r²SCAN+SOC gives CuGePTe (R3m) a mean atomic volume of 23.1 Å³ per atom.
HSE06+D3(BJ) gives 3R-niobium(IV) sulfide (-1% (0001) biaxial strain) a mean atomic volume of 17.8 Å³ per atom.
rigid-ion Morse (force field) predicts that MgZn2O3 (I-4m2) has a mean atomic volume of 11.8 Å³ per atom.
PBEsol+D3(BJ) gives LiIn2SbTe2 (I-4m2) a mean atomic volume of 31.4 Å³ per atom.
PBEsol gives InGa2N2As (Imm2) a mean atomic volume of 15.9 Å³ per atom.
PBEsol predicts that Mo2GaC (P-6m2) has a mean atomic volume of 12.8 Å³ per atom.
SevenNet-l3i5 (machine-learned potential) predicts that cuprous hexafluoroantimonate (CuSbF6) (R-3) has a mean atomic volume of 16.0 Å³ per atom.
PBEsol predicts that CuAlSnS4 (I-4) has a mean atomic volume of 21.2 Å³ per atom.